DFT results

DFT (r2SCAN) gives Ca5V3O13 (P63/m) (at 300 K) a heat-carrier mean free path (median) of 4.7 nm, a median v$_{g}$ of heat-carrying phonons of 2.3 km/s and a median heat-carrier lifetime of 2.2 ps.